Simulation summary

[r2SCAN meta-GGA] β-Si3N4 [P63/m], Ir on Si's site, charge +1: QTAIM charge of a single N atom 1.8 Å away from the defect centre = -1.64 e, average net Bader charge of 2 nitrogen atoms at a distance of 1.9 Å from the defect centre = -1.79 e, QTAIM charge of a single N atom 2.0 Å away from the defect centre = -1.79 e, QTAIM charge of a single N atom 2.6 Å away from the defect centre = -2.21 e, QTAIM charge of a single Si atom 2.9 Å away from the defect centre = 3.08 e, average net Bader charge of 2 silicon atoms at a distance of 3.0 Å from the defect centre = 3.09 e